DFT results

Nb16S (No. 123), nonmagnetic calculation; r²SCAN; volumetric mass density 8.15 g/cm^3; cohesive energy 6.26 eV per atom; DOS at E_F 1.075 per eV per atom
Cu2CaSi2 (No. 139); r2SCAN+rVV10; volumetric mass density 4.66 g/cm^3; E_hull (compound itself excluded from the hull) -35 meV per atom; cohesive energy 4.46 eV per atom; DOS at E_F 0.29 per eV per atom
Co12Ca2P7 (No. 174); r²SCAN; volumetric mass density 6.72 g/cm^3; E_hull (compound itself excluded from the hull) -26 meV per atom; cohesive energy 4.64 eV per atom; DOS at E_F 0.23 per eV per atom
Ca5Sb2Te2 (No. 12); r²SCAN; volumetric mass density 3.50 g/cm^3; E_hull (compound itself excluded from the hull) 154 meV per atom; cohesive energy 3.62 eV per atom
Cu2ScTe3 (C2/m); r2SCAN+rVV10; volumetric mass density 6.22 g/cm^3; E_hull (compound itself excluded from the hull) 8 meV per atom; cohesive energy 3.95 eV per atom; DOS at E_F 0.38 per eV per atom
ThCaBr6 (No. 51); r2SCAN+rVV10; volumetric mass density 5.36 g/cm^3; E_hull (compound itself excluded from the hull) 44 meV per atom; cohesive energy 4.21 eV per atom
Zn4Te3Se (I-42m); r2SCAN+rVV10; volumetric mass density 5.64 g/cm^3; E_hull (compound itself excluded from the hull) 12 meV per atom; cohesive energy 2.71 eV per atom
Sr5V3O13 (P63/m); r²SCAN; volumetric mass density 4.07 g/cm^3; E_hull (compound itself excluded from the hull) 20 meV per atom; cohesive energy 5.89 eV per atom
CuPd7 (No. 225); r²SCAN; volumetric mass density 11.53 g/cm^3; E_hull (compound itself excluded from the hull) 0 meV per atom; cohesive energy 4.10 eV per atom; DOS at E_F 1.20 per eV per atom
Hf5NaN6 (No. 12); r²SCAN; volumetric mass density 11.91 g/cm^3; E_hull (compound itself excluded from the hull) 8 meV per atom; cohesive energy 6.92 eV per atom; DOS at E_F 0.22 per eV per atom
W2NbMnLi4O12 (No. 1); r²SCAN; volumetric mass density 5.99 g/cm^3; E_hull (compound itself excluded from the hull) 37 meV per atom; cohesive energy 5.73 eV per atom
Cr2B3 (Cmcm); r²SCAN; volumetric mass density 5.69 g/cm^3; E_hull (compound itself excluded from the hull) 12 meV per atom; cohesive energy 5.48 eV per atom; DOS at E_F 0.44 per eV per atom [measured: density = 5.6 g/cm³ (theoretical density)]
Zr6ON2 (No. 58); r²SCAN; volumetric mass density 6.77 g/cm^3; E_hull (compound itself excluded from the hull) 35 meV per atom; cohesive energy 6.72 eV per atom; DOS at E_F 0.70 per eV per atom
Ra2V3O9 (Cc); r2SCAN+U; volumetric mass density 5.90 g/cm^3; E_hull (compound itself excluded from the hull) 6 meV per atom
AlFe3Mn4 (No. 8); r²SCAN; volumetric mass density 6.52 g/cm^3; E_hull (compound itself excluded from the hull) 80 meV per atom; cohesive energy 3.83 eV per atom; DOS at E_F 0.65 per eV per atom
GaZr4C2 (No. 63); GGA-PBEsol; volumetric mass density 6.78 g/cm^3; E_hull (compound itself excluded from the hull) 28 meV per atom; DOS at E_F 0.51 per eV per atom
MoW7Se16 (No. 187); r2SCAN+rVV10; volumetric mass density 8.84 g/cm^3; E_hull (compound itself excluded from the hull) 0 meV per atom; cohesive energy 5.11 eV per atom
V2Tl4O7 (No. 164); r2SCAN+rVV10; volumetric mass density 7.45 g/cm^3; E_hull (compound itself excluded from the hull) -22 meV per atom; cohesive energy 4.90 eV per atom [measured: V2Tl4O7 (phase not stated): density = 8.21 g/cm³ (292 K)]
CdHf4C3 (No. 194); r²SCAN; volumetric mass density 11.90 g/cm^3; E_hull (compound itself excluded from the hull) -1 meV per atom; cohesive energy 7.10 eV per atom; DOS at E_F 0.20 per eV per atom
TbNi4Cu (P-6m2); r²SCAN; volumetric mass density 9.42 g/cm^3; E_hull (compound itself excluded from the hull) 2 meV per atom; DOS at E_F 0.80 per eV per atom
Ga2Se3 (No. 166); r2SCAN+rVV10; volumetric mass density 5.75 g/cm^3; E_hull (compound itself excluded from the hull) 162 meV per atom; cohesive energy 3.37 eV per atom [measured: Ga2Se3 (phase not stated): cohesive energy = 3.37 eV per atom (heats of formation)]
SrZnCo(PO4)2 (P-1); r2SCAN+U; volumetric mass density 4.32 g/cm^3; E_hull (compound itself excluded from the hull) 10 meV per atom
Ga2Ag13 (No. 2); r²SCAN; volumetric mass density 9.99 g/cm^3; E_hull (compound itself excluded from the hull) 11 meV per atom; cohesive energy 2.86 eV per atom; DOS at E_F 0.26 per eV per atom
Mn2ZnSe4 (No. 227); r²SCAN; volumetric mass density 5.39 g/cm^3; E_hull (compound itself excluded from the hull) 33 meV per atom; cohesive energy 3.35 eV per atom; DOS at E_F 0.39 per eV per atom